DFT results

compound	case	theory	remark	¹³⁹La isotropic hyperfine coupling constant [MHz]	¹³⁹La dipolar hyperfine term A_dip (A∥ = A_iso + 2A_dip) [MHz]
A-La2O3	Si_La-V_O complex, charge 0, spin 1/2, on the O site with 4 La at a mean 2.39 Å, about Cs symmetry, nucleus: La with 7 O at 2.36 to 2.77 Å, 3.99 Å from the atom with the most spin, mean of 2 alike	HSE06	hardly checked against measurements for such a metal; this charge is never the stable one; the orbital term is left out, and may be large; the isotropic part lacks core polarization	6.81	0.24